Task: estimate the r²SCAN result for iron on the cobalt site (6-fold site) in zirconium cobalt germanide (Zr4Co7Ge6) (space group Im-3m) (1 in every 14 substituted).
Answer: density of states within about 0.4 eV of the Fermi level 0.472 states/eV per atom

Task: estimate the HSEsol result for a neutral vacant gallium site in Pt-Cu-Ga compound Pt2CuGa (space group I4/mmm) (supercell size: 32 atoms).
Answer: density of states within about 0.4 eV of the Fermi level 0.228 states/eV per atom

Task: estimate the r²SCAN result for the Ba-La-Ir compound BaLa8Ir4 (space group C2/m).
Answer: density of states within about 0.4 eV of the Fermi level 0.882 states/eV per atom

Q: What does SCAN+rVV10 give for C11b Ti2Pd?
A: The density of states within about 0.4 eV of the Fermi level is 0.681 states/eV per atom.

Task: estimate the MS0 result for the neutral gold self-interstitial in Hf-Au-Zn compound Hf4AuZn3 (space group Pmm2) (supercell size: 32 atoms).
Answer: density of states within about 0.4 eV of the Fermi level 0.732 states/eV per atom

Q: What does TM give for the Pd-Ag compound Pd7Ag6 (space group R-3m)?
A: The density of states within about 0.4 eV of the Fermi level is 0.605 states/eV per atom.

Task: estimate the GGA-PBEsol result for germanium on the silicon site in L21 MnCo2Si (1 in every 8 substituted).
Answer: density of states within about 0.4 eV of the Fermi level 0.386 states/eV per atom, spin polarisation near the Fermi level 61.19 %, net spin moment of the cell 40 μB and largest spin moment on one atom 2.960 μB

Q: What does HSE give for ordered Hf0.5Ti0.5TaCr (space group C2/m)?
A: The density of states within about 0.4 eV of the Fermi level is 0.622 states/eV per atom and the energy of mixing from TiTaCr and HfTaCr in the Imma structure is 19.75 meV/atom.

Task: estimate the BEEF-vdW result for neutral tin on the magnesium site in Mg-Ru-Rh-Sn compound Mg3RuRh2Sn3 (space group P-62m) (supercell size: 27 atoms).
Answer: density of states within about 0.4 eV of the Fermi level 0.461 states/eV per atom

Q: What does vdW-DF3-opt2 give for the W-Mo compound W5Mo7 (space group P2/m)?
A: The density of states within about 0.4 eV of the Fermi level is 0.596 states/eV per atom.

Task: estimate the GGA-PBEsol result for FeCo2InN (space group P4/mmm).
Answer: density of states within about 0.4 eV of the Fermi level 1.004 states/eV per atom, spin polarisation near the Fermi level -30.77 % and largest spin moment on one atom 1.526 μB

Task: estimate the r²SCAN result for vanadium on the palladium site (site 2 of 2) in D022 NbPd3 (space group I4/mmm) (1 in every 27 substituted).
Answer: density of states within about 0.4 eV of the Fermi level 0.536 states/eV per atom, spin polarisation near the Fermi level 2.22 %, net spin moment of the cell 3.784 μB and largest spin moment on one atom 2.325 μB

Task: estimate the rVV10 result for indium on the platinum site in vanadium platinum selenide (VPt2Se6) (space group P-31m) (In doping level: 25%).
Answer: density of states within about 0.4 eV of the Fermi level 0.562 states/eV per atom, spin polarisation near the Fermi level 46.29 %, net spin moment of the cell 2.214 μB and largest spin moment on one atom 1.408 μB

Q: What does r²SCAN give for lead on the iridium site in double perovskite Ba2LuIrO6 (1 in every 4 substituted)?
A: The density of states within about 0.4 eV of the Fermi level is 0.211 states/eV per atom, the spin polarisation near the Fermi level is -95.27 %, the net spin moment of the cell is 7 μB and the largest spin moment on one atom is 1.088 μB.

Task: estimate the rev-vdW-DF2 result for Sb substituting for Ge in YTaGe (space group P4/nmm) (1 in 8).
Answer: density of states within about 0.4 eV of the Fermi level 0.750 states/eV per atom

Task: estimate the BEEF-vdW result for scandium on the zirconium site in Zr-Ga-Bi compound Zr6GaBi (space group Pm-3) (1 in every 24 substituted).
Answer: density of states within about 0.4 eV of the Fermi level 1.229 states/eV per atom

Q: What does r2SCAN+rVV10 give for Hf13Re2Te10 (space group I4) (far pair)?
A: The density of states within about 0.4 eV of the Fermi level is 0.403 states/eV per atom.

Task: estimate the AM05 result for V3Mo2Al (space group P4/mmm).
Answer: density of states within about 0.4 eV of the Fermi level 0.864 states/eV per atom

Task: estimate the HSE result for the Cr-Pd-Au compound CrPd9Au2 (space group P4/mmm) (remark: not the ground state).
Answer: density of states within about 0.4 eV of the Fermi level 0.606 states/eV per atom, spin polarisation near the Fermi level -12.48 % and largest spin moment on one atom 3.472 μB

Task: estimate the r²SCAN result for a neutral vacant germanium site in calcium palladium indium germanide (Ca3PdIn3Ge2) (space group P31m) (supercell size: 27 atoms).
Answer: density of states within about 0.4 eV of the Fermi level 0.306 states/eV per atom

Task: estimate the r2SCAN+SOC result for gallium on the aluminum site in Mg-Zn-Al compound Mg3Zn8Al (space group R3m) (1 in every 4 substituted) (remark: doubtful).
Answer: density of states within about 0.4 eV of the Fermi level 0.247 states/eV per atom

Task: estimate the r2SCAN+rVV10 result for tantalum molybdenum nitride (TaMoN) (space group P4/nmm).
Answer: density of states within about 0.4 eV of the Fermi level 0.257 states/eV per atom

Task: estimate the r²SCAN result for scandium zinc germanide (ScZnGe) (space group P6_3/mmc).
Answer: density of states within about 0.4 eV of the Fermi level 0.210 states/eV per atom

Task: estimate the r2SCAN-L result for Pb substituting for Al (next to 4 Ag and 8 Al) in Ag6Al5 (space group Cm) (1 in 15).
Answer: density of states within about 0.4 eV of the Fermi level 0.323 states/eV per atom